Calculated properties

When MgNi4Zn3 [P4/mmm] (on the lattice of MgPd4Zn3) is calculated with HSE06, the calculated band gap is 0.00 eV.

When scandium hafnium nitride (Sc₂Hf₃N₄) [P3̄m1] is calculated with HSEsol, the calculated band gap is 0.00 eV.